First-principles data

compound & case & theory & remark & ΔE$_{el}$ for the reaction [eV] & reaction free energy ΔG(T = 200 °C, p$_i$ = 1 bar for each gas) [eV] & reaction free energy ΔG(T = 300 °C, p$_i$ = 1 bar for each gas) [eV] & reaction free energy ΔG(T = 400 °C, p$_i$ = 1 bar for each gas) [eV] \\
\hline
reaction 3 AlH3(N(CH3)3)(g) + 2 MoOF4(g) → Mo(s) + MoO2F2(g) + 3 AlHF2(g) + 3 N(CH3)3(g) + 3 H2(g) & - & r2SCAN+rVV10//rev-vdW-DF2 & this method missed its lab check, putting depositions too far uphill & -4.15 & -7.79 & -8.48 & -9.18 \\
the reaction Rh(C2H4)2Cp(g) + 5/4 (CH3)3CNH2(g) → Rh(s) + 51/8 C2H4(g) + 5/4 HCN(g) & - & optB88-vdW//rev-vdW-DF2 & this method missed its lab check, putting depositions too far uphill & 5.02 & 0.34 & -0.53 & -1.39 \\
reaction Ru(cod)(CO)3(g) + 11 O2(g) → Ru(s) + 8 CO2(g) + 3 CO(g) + 6 H2O(g) & cod: 1,5-cyclooctadiene & r2SCAN+rVV10//rev-vdW-DF2 & this method missed its lab check, putting depositions too far uphill & -42.50 & -45.86 & -46.56 & -47.27 \\
reaction of Mo(CO)6(g) with 2 SiCl4(g) and 4 H2(g) to give MoSi2(s), 6 CO(g) and 8 HCl(g) & - & optB88-vdW//rev-vdW-DF2 & this method missed its lab check, putting depositions too far uphill & 10.20 & 4.91 & 3.87 & 2.85 \\
reaction NiCp(NO)(g) + Si2H6(g) → NiSi2(s) + CpH(g) + 5/2 H2(g) + NO(g) & - & r2SCAN+rVV10//rev-vdW-DF2 & this method missed its lab check, putting depositions too far uphill & -0.73 & -2.17 & -2.45 & -2.73 \\
reaction Ir(acac)3(g) + Al(C2H5)3(g) → IrAl(s) + 3 CH2CCHCCH(g) + 3 C2H4(g) + 6 H2O(g) & acac: acetylacetonate & RPBE//rev-vdW-DF2 & this method missed its lab check, putting depositions too far uphill & 9.20 & 0.53 & -1.11 & -2.73 \\
reaction Ti(CH3)Cl3(g) + 2 [AlI3]2(g) + 13/2 H2(g) → TiAl(s) + 3 AlCl(g) + CH4(g) + 12 HI(g) & - & optB88-vdW//rev-vdW-DF2 & this method missed its lab check, putting depositions too far uphill & 16.82 & 11.76 & 10.79 & 9.85 \\
reaction Ir(acac)(CO)2(g) + 9/2 O2(g) → Ir(s) + 6 CO2(g) + CO(g) + 7/2 H2(g) & acac: acetylacetonate & rev-vdW-DF2 & this method missed its lab check, putting depositions too far uphill & -16.91 & -20.35 & -20.94 & -21.53 \\